Simulation summary

- cubic gold [Fm-3m, cubic], jump of one solute Re atom into a neighboring Au vacancy, hop length 2.92 Å, hop vector (0, 0.5, 0.5) in units of the lattice vectors a, b, c: RPBE (remark: not checked against measurements; sensitive to the k-points; not relaxed in its magnetic state; may depend on the cell's size) migration barrier 1.03 eV
- orthorhombic titanium monosilicide [Pnma, orthorhombic], jump of one host Ti atom into a neighboring Ti vacancy, hop length 3.19 Å, hop vector (-0.35, 0.5, 0.26) in units of the lattice vectors a, b, c: RPBE (remark: not checked against measurements) migration barrier 2.83 eV
- trigonal Cu2Al3 [P-3m1, trigonal], jump of one host Cu atom into a neighboring Cu vacancy, hop length 4.14 Å, hop vector (0.33, 0.67, -0.68) in units of the lattice vectors a, b, c: r2SCAN meta-GGA (remark: not checked against measurements; the jump passes through an intermediate minimum) migration barrier 1.81 eV
- Nb [Im-3m], jump of one solute Zn atom into a neighboring Nb vacancy, 2.86 Å jump with fractional vector 0.5, 0.5, 0.5: DFT (PBEsol) (remark: not checked against measurements) migration barrier 0.72 eV